First-principles data

Formula & Space group & System & Theory & Result \\
\hline
full-Heusler FeCo$_{2}$Ge & - & under 10 GPa & DFT-LDA & mean Fermi speed 2.331 10⁵ m/s; largest atomic spin magnetic moment 2.672 μB \\
GaAlC & F-43m & - & optB88-vdW & volume per atom 14.2 Å^3/atom \\
Ba3ZrTi2O9 & Pmm2 & -2.4% uniaxial strain along [010], other dimensions held & PET-OMat-S (machine-learned potential) & strain energy 7.202 meV/atom; uniaxial tensile stress (negative in compression) -7.004 GPa \\
MoCo$_{2}$ & Fd$\bar{3}$m & (001)-plane biaxial strain: +2.4%, cell clamped out of plane & GGA-PBEsol & mean distance to the closest neighbouring atom 2.470 Å; shortest Co nearest-neighbour distance 2.342 Å; d$_{max}$ from Co to its first coordination shell 2.369 Å \\